Simulation summary

| Crystal | Space group | System | experiment | Theory | Incompressibility [GPa] |
|---|---|---|---|---|---|
| Li2GaBTe4 | I-4, no. 82 | - | - | DFT-PBEsol | 35 |
| La6In2NO | Fm-3m, no. 225 | - | - | DFT-PBEsol | 72 |
| CaMg3O4 | Cmmm | - | - | DFT-r2SCAN | 151 |
| Ag5In | C2/m | - | - | DFT-PBEsol | 110 |
| CaPdP | P63/mmc, no. 194 | - | - | DFT-PBEsol | 89 |
| Y2C3N6 | C2/m, no. 12 | - | - | PET-OMAD-S (machine-learned potential) | 105 |
| Mg3Ta2NbN6 | C2/m, no. 12 | - | - | PET-OMat-S (machine-learned potential) | 206 |
| Sr2AgZn | Amm2, no. 38 | - | - | DFT-HSE06 | 25 |
| MgZnAl | I4mm, no. 107 | - | - | DFT-PBEsol | 64 |
| Ru2NiGa | P4/mmm, no. 123 | - | - | DFT-r2SCAN | 252 |
| BaCa8As2P4 | P1 | - | - | DFT-r2SCAN | 42 |
| cubic CaF2 | - | relaxed from the fluorite structure | bulk modulus 86.3 GPa (fluorite, 298 K, adiabatic) | DFT-PBEsol | 87 |